Crystal	Case	Functional	Shortest O–Hf bond [Å]	max. O-Hf bond distance [Å]	O–Mo bond length to the adsorbate [Å]
hydroxylated monoclinic HfO2(-111) surface (2.3 terminal OH/nm², 2.3 bridging OH/nm²)	surface O atom (bonded to 3 Hf, and to Mo of the adsorbate; 1.2 Å below the adsorbate-free surface's top heavy atom) beside intact adsorbed Mo(NtBu)2(NMe2)2, 0.57 nm⁻² coverage	r2SCAN+rVV10	2.17	2.25	2.43